First-principles data

CsRbH2 (P4/mmm) by DFT-r2SCAN → directionally averaged hole effective mass (harmonic mean) 0.521 m_e, VRH shear modulus G 10.26 GPa, E_VRH 24.96 GPa, elastic stiffness constant C11 48.05 GPa, elastic stiffness constant C12 -2.18 GPa